Simulation summary

LDA predicts that Ti3Mo3Ge2Si (P-62m) has a N(E) within ~0.4 eV of E_F of 0.777 states/eV per atom.

PET-OMat-S (machine-learned potential) predicts that RhNiCu2 (Fm-3m) has a single-crystal elastic constant C11 of 165.0 GPa, a single-crystal elastic constant C12 of 177.3 GPa and a single-crystal elastic constant C44 of 101.6 GPa.

PET-MAD-S 1.6 (machine-learned potential) gives rhombohedral Ge4SSeTe2 (R3m) (1.5 GPa) a volume of 23.9 Å³/atom.

r2SCAN predicts that hexagonal CdBaOPo (P6_3mc) (ε_biax = +0.75% in the (10-10) plane) (remark: doubtful) has a static ε_r of 13.2.

ωB97X predicts that cubic Mg2GeS4 (Fd-3m) has a calculated electronic band gap of 5.94 eV.

MACE-MPA-0 (machine-learned potential) predicts that tetragonal EuAs2O4I (P4/mmm) has a formation enthalpy of -1.51 eV per atom.

r2SCAN+SOC gives tetragonal In4AgAu (P4/mmm) a N(E) within ~0.4 eV of E_F of 0.319 states/eV per atom.

HSE06 predicts that tetragonal LiZr2Mg2 (I4/mmm) (remark: doubtful: it relaxed to a cell whose proportions differ from the given one's by over 8%) has a formation enthalpy of 0.19 eV per atom.